Computed values

Within MACE-MPA-0 (machine-learned potential), FeRh4In5 (space group P4/mmm) is found to have a bulk modulus of 131 GPa.

Within SevenNet-l3i5 (machine-learned potential), Cu7Ir3 (space group Cm, #8) is found to have a bulk modulus of 163 GPa.